Calculated properties

Formula & Theory & Result \\
\hline
surface reaction cyclo[C(C(C)(CH$_{2}$))CCC(CH$_{3}$)(O)CHCH](a) → cyclo[C(C(C)(CH))CCC(CH$_{3}$)(O)CHCH](a) + H(a) on the Ru(10-11) facet & RPBE//rev-vdW-DF2 & E$_{TS}$ − E$_{IS}$, with the adsorbed reactant as initial state 0.85 eV \\
the reaction CH3CHCH2* → CH3CHCH* + H* on Si-terminated NbSi2(10-12) & RPBE//rev-vdW-DF2 & E$_{TS}$ − E$_{IS}$, with the adsorbed reactant as initial state 0.85 eV; apparent activation energy relative to the gas-phase reactant 0.62 eV \\